DFT (r2SCAN) run on ThGaSi (space group I-4m2), neutral Si-on-Ga antisite, 30-atom cell finished: density of states within about 0.4 eV of the Fermi energy = 0.603 states/eV per atom
optB88-vdW run on Cr3Ga (space group Pm-3n), Hg substituting for Ga, 25% Hg finished: density of states within about 0.4 eV of the Fermi energy = 0.793 states/eV per atom
RPBE run on SrCd (space group Pm-3m, #221), In dopant on a Cd site, doped with 6.25% indium finished: density of states within about 0.4 eV of the Fermi energy = 0.684 states/eV per atom
DFT (PBEsol) run on NbMoPt4Si6 (space group Pm, #6) finished: density of states within about 0.4 eV of the Fermi energy = 0.228 states/eV per atom
DFT (PBEsol) run on HfTaNb2N4 (space group Pmm2), neutral Nb-on-Hf antisite, 32-atom cell finished: density of states within about 0.4 eV of the Fermi energy = 0.269 states/eV per atom
DFT (r2SCAN) run on CdSnTe3 (space group R3m, #160), Sb dopant on a Sn site, 1-in-7 replacement finished: density of states within about 0.4 eV of the Fermi energy = 0.539 states/eV per atom
DFT (PBE) run on Fe2CoAl (space group P4/mmm, #123), neutral Co vacancy, cell size N_atoms = 32 finished: density of states within about 0.4 eV of the Fermi energy = 0.853 states/eV per atom, degree of spin polarisation around E_F = -52.95 %, total magnetization of the cell = 46.19 μ_B, maximum local spin moment = 2.441 μ_B
optB88-vdW run on NbMoS4 (space group P-6m2, #187), Ta dopant on a Nb site, +3% biaxial strain in the (0001) plane, 1/4 doping finished: density of states within about 0.4 eV of the Fermi energy = 0.364 states/eV per atom